Calculations on low-density amorphous InGaZnO<sub>4</sub> (5.53 g/cm³) containing one interstitial O<sub>2</sub> molecule (site beside a cavity, triplet O<sub>2</sub> when q = 0, metal-bonded through only one O, O–Zn bond length 2.38 Å) with HSE06 (relaxed in HSE06) (remark: a learned potential made the glass; not checked against measurements, and a related check on crystals missed; one site in one model) yield a (0/2−) CTL below the CBM of 0.39 eV, a (0/1−) CTL below the CBM of 0.57 eV and a (1−/2−) CTL below the CBM of 0.21 eV. With HISS, we obtain for substitutional N at the O site in a-InGaZnO with In:Ga:Zn = 2:2:1 (oxygen site, nearest neighbors in the defect-free cell: Ga 1.93 Å, In 2.09 Å, Zn 2.15 Å, In 2.15 Å) (remark: a learned potential made the glass; not checked against measurements, and a related check on crystals missed; one site in one model) a (1+/1−) CTL below the CBM of 1.15 eV and a (1+/1−) CTL above the VBM of 2.27 eV. With DD-PBE0, we obtain for missing oxygen atom in amorphous In-Ga-Zn oxide with In, Ga and Zn in the atomic ratio 1:1:2 (model 6 (162 atoms/cell)) (remark: a learned potential made the glass; not checked against measurements) a defect level +2/0 below E<sub>C</sub> (positive = below the CBM), with each charge state at its minimum-energy site of 0.39 eV. Calculations on interstitial O in amorphous In-Ga-Zn oxide (In:Ga:Zn = 1:2:1) (at a site where it rests at charge 0 as a peroxide ion, with O bonded to Ga at 1.93 Å, Zn at 2.11 Å, and O bonded to Ga at 1.93 Å, In at 2.23 Å) with hybrid DFT (HSE06) (remark: a learned potential made the glass; not checked against measurements, and a related check on crystals missed; the RPA puts such levels lower in energy; one site in one model) yield a (0/2−) CTL below the CBM of 1.14 eV.